first-order saddle point on the gas-phase protolysis pathway from Zr(CH3O)2Cl2 + CH3OH to Zr(CH3O)3Cl + HCl, singlet path by ωB97X-D3(BJ) -> magnitude of the imaginary frequency 107 cm-1, total Hirshfeld charge on the first reactant's atoms 0.03 e
the second transition state in the aqueous cleavage of the Hf-O bond of Hf(OH)2F-OHf(OH)3 (a cluster model of HfO2) by H3PO4, 3 further explicit waters, etchant at 1 mol/L, a path on which the metal first binds the new group; at this point: H transfer by B3LYP-D4/C-PCM -> magnitude of the imaginary frequency 925 cm-1
transition state of the gas-phase protolysis Ru(CH2CHCH2)2(cod) + N2H4 → Ru(CH2CHCH2)(NH2NH)(cod) + CH3CHCH2, singlet path; cod: 1,5-cyclooctadiene by ωB97X-D3(BJ) -> magnitude of the imaginary frequency 1104 cm-1, total Hirshfeld charge on the first reactant's atoms 0.03 e
transition state of the gas-phase protolysis CrO2Cl2 + (CH3)3CNH2 → CrO2((CH3)3CNH)Cl + HCl, singlet path by ωB97X-D3(BJ) -> magnitude of the imaginary frequency 426 cm-1, total Hirshfeld charge on the first reactant's atoms -0.26 e